| compound | case | functional | remark | result |
|---|---|---|---|---|
| amorphous In-Ga-Zn-O (In:Ga:Zn = 2:1:2) | O atom (bonded to 1 Ga and 3 Zn; 3.31 Å from the defect) at an O vacancy (charge +2; the missing O was bonded to 2 In and 1 Zn; nearest metals In at 2.1 Å, In at 2.4 Å, Zn at 2.7 Å, Ga at 3.1 Å and Zn at 3.4 Å) | r2SCAN | not checked against measurements; a learned potential made the glass; without the cell's charged background, about 0.2 eV higher per unit of positive charge; with the core hole its sign may differ | initial-state O 1s binding-energy shift (relative to its element's mean in the defect-free film) 0.60 eV; initial-state O 1s binding-energy shift (relative to the same atom without the defect) 0.55 eV |
| the gas-phase reaction SiCl(CH3)3 → SiCl(CH2)(CH3)2 + H | - | RPBE//PBE0-D3(BJ) | not checked against measurements | reaction enthalpy at 298 K 400.6 kJ/mol |
| amorphous MoO3 with 4.1 × 10¹⁴ OH/cm² (model of Mo native oxide) | reaction Ru(dmbd)(CO)3 → C9H9O3Ru* + H* (by C-H scission; Ru(dmbd)(CO)3 = tricarbonyl(2,3-dimethylbutadiene)ruthenium), 1.46 nm² slab cell, gas phase at 10 Pa | transition-state theory on rev-vdW-DF2//r²SCAN+rVV10 | this method missed its lab check on sticking probabilities; a by-product's leaving isn't counted; an electron probably moves on adsorption; from a constrained structure, not a true saddle; one patch of a glass that a learned potential made; the product can fall back, so it assumes a further step that takes 1 s; with estimated vibrations | log10 of the net rate per site in s⁻¹, ignoring competing reactions (150 °C) -10.5; log10 of the net rate per site in s⁻¹, ignoring competing reactions (250 °C) -11.3; log10 of the net rate per site in s⁻¹, ignoring competing reactions (350 °C) -11.8; log10 of the net rate per site in s⁻¹, ignoring competing reactions (450 °C) -12.2 |
| elementary reaction SiH3Cl* → SiH2Cl* + H* on the Si-terminated (111) surface of C54-phase TiSi2 at a preadsorbed Cl coverage of 10.3 nm⁻² | lateral cell area: 1.36 nm² | rev-vdW-DF2 | this method missed its lab check on clean surfaces' barriers; the surface itself rearranges; the layer rearranges into a lower form than its reference; an adsorbed state may be short-lived; the layer has a lower arrangement that the search missed; counts from the reactant's rearranged layer; the top may be too high, as its layer is in a higher form than the reactant's; may include a further rebuilding of the surface | reverse activation barrier from the separately adsorbed products 1.57 eV |